Computed values

We ran MACE-MPA-0 (machine-learned potential) on monoclinic SnPbSi2CGe3 (Pm, No. 6) and found that its formation energy is 0.3 eV/atom. We ran DFT-PBE on monoclinic Li6La2C2SeS (Cm, No. 8) and found that its formation energy is -0.6 eV/atom. When ZrRu2 (P63/mmc) is calculated with DFT-PBEsol, the formation energy is -0.4 eV/atom. When monoclinic Hf3TaTi4Si8 (Pm, No. 6) is calculated with DFT-PBE (remark: doubtful: it includes the strain energy of another functional's geometry), the formation energy is -0.7 eV/atom. We ran r²SCAN+rVV10 on monoclinic ZrPtSb2Br2 (Pm, No. 6) (remark: doubtful: it includes the strain energy of another functional's geometry) and found that its formation energy is -0.7 eV/atom. When trigonal Cs3Cd2PbF9 (P-3m1, No. 164) is calculated with DFT-r2SCAN, the formation energy is -2.7 eV/atom. When a 2D sheet of r-BN (R3m, No. 160) (layer count 1) is calculated with DFT (LDA) (remark: doubtful: it includes the strain energy of another functional's geometry), the formation energy is -1.7 eV/atom. We ran RPBE on orthorhombic Co2RhIr (Pmm2, No. 25) (remark: doubtful: it includes the strain energy of another functional's geometry) and found that its formation energy is 0.0 eV/atom. When monoclinic Sn2SSe3 (Pc, No. 7) is calculated with DFT-r2SCAN (remark: doubtful: it includes the strain energy of another functional's geometry), the formation energy is -0.4 eV/atom. When Hf5CP4 (I4/m) is calculated with LAK (remark: doubtful: it includes the strain energy of another functional's geometry), the formation energy is -1.2 eV/atom. We ran DFT-PBE on hexagonal Nb3VC2N2 (P-6m2, No. 187) and found that its formation energy is -0.7 eV/atom. When Ge3Si3P4As2 (Cm) is calculated with SevenNet-0+D3(BJ) (machine-learned potential), the formation energy is -0.1 eV/atom. When In5GaAs3Sb3 (Pm) is calculated with PBE+D4 (remark: doubtful: it includes the strain energy of another functional's geometry), the formation energy is -0.1 eV/atom. When orthorhombic GaAl2AsP2 (Imm2, No. 44) is calculated with DFT-PBE, the formation energy is -0.5 eV/atom. We ran DFT-PBE on orthorhombic TiSiO4 (Cmmm, No. 65) and found that its formation energy is -2.8 eV/atom. When HfZrTi2Si8 (Cm) is calculated with DFT-r2SCAN, the formation energy is -0.6 eV/atom.